Calculated properties

ωB97M-V//r2SCAN+rVV10 predicts that trimethylaluminum on Si(100)(2×1) with each dimer atom capped by one F (coverage 0.85 per nm², intact) (remark: not checked against measurements; at best metastable, as a reacted form is lower in r2SCAN+rVV10) has an adsorption energy referenced to half a gas-phase Al2Me6 dimer of -0.21 eV. rev-vdW-DF2 gives CH3NH2* → CH2NH2* + H* on the Mo/N-terminated β-Mo2N(001) surface a C-H bond length in the transition state (breaking bond) of 1.49 Å, a ν‡ (magnitude of the imaginary frequency, fixed slab) of 1017 cm⁻¹, a net atomic Bader charges summed over the adsorbate in the transition state of -0.29 e and a zero-point energy contribution to the forward activation barrier of -0.17 eV. transition-state theory on HSE06-D3(BJ)//r2SCAN+rVV10 predicts that the reaction O-H* + AlMe2(OiPr) → O-AlMe(OiPr)* + CH4 (first ligand exchange) on amorphous HfO2 surface with an OH density of 6.7 nm⁻² (1.19 nm² cell) (remark: r2SCAN+rVV10 missed its lab check on barriers; one patch of a glass that a learned potential made) has a lg(k/s⁻¹), adsorbed state → TS, at 100 °C of 0.5, a lg(k/s⁻¹), adsorbed state → TS, at 200 °C of 2.9, a lg(k/s⁻¹), adsorbed state → TS, at 300 °C of 4.4 and a lg(k/s⁻¹), adsorbed state → TS, at 400 °C of 5.5. r2SCAN gives the V_O–Sn_Si center in alpha-quartz silica (No. 154) (charge +2) a net atomic charge from Bader analysis for one O atom 3.1 Å from the center of the defect of -1.39 e, a net atomic charge from Bader analysis for one Si atom 3.9 Å from the center of the defect of 3.21 e, a net atomic charge from Bader analysis for one Si atom 4.2 Å from the center of the defect of 3.23 e, a net atomic charge from Bader analysis for one O atom 4.5 Å from the center of the defect of -1.57 e, a net atomic charge from Bader analysis for one Si atom 4.6 Å from the center of the defect of 3.21 e and a net atomic charge from Bader analysis for one O atom 4.7 Å from the center of the defect of -1.65 e.